Computed values

r2SCAN+U run on CoB₂S₄O₁₆ (10-2) (P2₁/c), terminated by a half-occupied layer of O, with a half-occupied layer of O and S beneath finished: moment within spheres of topmost atoms (Co) = 2.60 μB
RPA+ on r2SCAN's orbitals run on NaI, Schottky pair, rock-salt finished: formation energy (far apart and fully charged) = 1.77 eV